Computed values

At the GLLB-SC level, ordered AlP<sub>0.75</sub>As<sub>0.25</sub> (Amm2, no. 38) ((001) in-plane biaxial strain of +2%, no out-of-plane cell relaxation) (remark: doubtful) shows a conduction-band effective mass of 0.32 mₑ.
At the DFT-r2SCAN level, ordered GeS<sub>0.125</sub>Se<sub>0.5</sub>Te<sub>0.375</sub> (Pm, no. 6) (+4.5% [010] uniaxial strain) shows a conduction-band effective mass of 0.34 mₑ.
According to DFT-PBEsol, ordered In<sub>0.4</sub>Ga<sub>0.6</sub>P<sub>0.4</sub>As<sub>0.6</sub> (Imm2, no. 44) (remark: doubtful: the gap is so narrow that the bands may be inverted) has a conduction-band effective mass of 0.03 mₑ.
At the DFT-PBE level, Zr<sub>2</sub>SnPtS<sub>8</sub> (C2/m, no. 12) ((100) in-plane biaxial strain of +1.2%) shows a conduction-band effective mass of 0.46 mₑ.
At the DFT-PBE level, titanium(IV) bromide (C2/c, no. 15) ((001) in-plane biaxial strain of +2.4%, no out-of-plane cell relaxation) shows a conduction-band effective mass of 3.84 mₑ.
At the DFT-r2SCAN level, Ga<sub>2</sub>B<sub>2</sub>N<sub>3</sub>As (P-6m2, no. 187) shows a conduction-band effective mass of 0.21 mₑ.
According to DFT-PBE, ordered Sc<sub>0.5</sub>Ga<sub>0.5</sub>N (R-3m, no. 166) (lattice parameters set to InGaN<sub>2</sub> values) has a conduction-band effective mass of 0.53 mₑ.
At the DFT (LDA) level, Ga<sub>5</sub>AlN<sub>6</sub> (P31m, no. 157) (-2% [11-20] uniaxial strain) shows a conduction-band effective mass of 0.19 mₑ.
According to DFT-r2SCAN, chalcopyrite silver aluminium telluride has a conduction-band effective mass of 0.13 mₑ.
At the DFT-PBE level, MnTa2O6 (P42/mnm) (on the lattice of MgTa2O6) (remark: doubtful) shows a conduction-band effective mass of 1.32 mₑ.
According to DFT-PBE, In3GaO6 (R3) (-1.6% biaxial strain in the (0001) plane) has a conduction-band effective mass of 0.16 mₑ.
According to DFT-PBE, Sn<sub>2</sub>PbZrO<sub>6</sub> (Fm-3m, no. 225) has a conduction-band effective mass of 0.26 mₑ.
At the PBE+D3(BJ) level, ordered W<sub>0.5</sub>Mo<sub>0.5</sub>Se<sub>1.5</sub>Te<sub>0.5</sub> (P3m1, no. 156) (-0.8% [0001] uniaxial strain) shows a conduction-band effective mass of 0.48 mₑ.
According to DFT-r2SCAN, CdZn<sub>2</sub>In<sub>2</sub>O<sub>6</sub> (R3m, no. 160) has a conduction-band effective mass of 0.16 mₑ.
At the DFT-PBEsol level, ordered In<sub>0.75</sub>Al<sub>0.25</sub>N (P3m1, no. 156) (remark: doubtful: the gap is so narrow that the bands may be inverted) shows a conduction-band effective mass of 0.04 mₑ.
At the PW91 level, Na<sub>3</sub>Li<sub>3</sub>CdBr<sub>8</sub> (C2/m, no. 12) ((100) in-plane biaxial strain of +0.75%) shows a conduction-band effective mass of 0.40 mₑ.
At the DFT-PBE level, ordered Cd<sub>0.75</sub>Zn<sub>0.25</sub>Se (P3m1, no. 156) shows a conduction-band effective mass of 0.06 mₑ.
According to DFT-PBE, TiSi<sub>3</sub>O<sub>8</sub> (C2/m, no. 12) (remark: doubtful) has a conduction-band effective mass of 2.44 mₑ.
At the DFT-PBEsol level, lithium cesium chromate (F-43m, no. 216) ((111) in-plane biaxial strain of +3%) shows a conduction-band effective mass of 3.49 mₑ.
According to GLLB-SC, ordered Ga<sub>0.5</sub>Al<sub>0.5</sub>P<sub>0.875</sub>As<sub>0.125</sub> (P3m1, no. 156) (+0.5% [0001] uniaxial strain) has a conduction-band effective mass of 0.33 mₑ.
According to DFT-PBE, ordered Cd<sub>0.5</sub>Zn<sub>0.5</sub>S (Cm, no. 8) (sheared by +1.8% between the [100] and [010] axes) has a conduction-band effective mass of 0.16 mₑ.
According to DFT-PBEsol, scandium orthotantalate (I-4m2, no. 119) has a conduction-band effective mass of 0.47 mₑ.
At the revPBE level, ordered SrHf<sub>0.5</sub>Ti<sub>0.5</sub>O<sub>3</sub> (Pmm2, no. 25) (+2.25% axial strain along [100] at fixed cross-section) shows a conduction-band effective mass of 1.48 mₑ.
At the DFT-PBE level, YSc<sub>3</sub>Al<sub>2</sub>N<sub>6</sub> (C2, no. 5) ((001) in-plane biaxial strain of -1%) (remark: doubtful) shows a conduction-band effective mass of 0.31 mₑ.